Calculated properties

1. dried a-SiO2 slab with a free OH coverage of 1.4 nm⁻² and strained Si exposed at the surface, C atom (in C2H5; bonded to 2 H and C, and to Si of the surface) of reacted AlEt3 (split into C4H10Al (on O) and C2H5 (on Si)), θ = 0.69 nm⁻²: HSE06 ΔSCF on r²SCAN+rVV10 geometries (remark: not checked against measurements; one small patch, and a learned potential made the glass; the surface is metastable, as it has a lower form; other products may be lower) core-level C 1s binding-energy shift (relative to C bonded to 2 H, C and Al in gaseous AlEt3) 0.95 eV